{"compound": "PdPt₃Ni₆", "space_group": "No. 6", "method": "HSE06", "remark": "doubtful: it includes the strain energy of another functional's geometry", "energy of mixing from Pt2Ni3 and Pd2Ni3 in the Pm structure [meV/atom]": -7.423}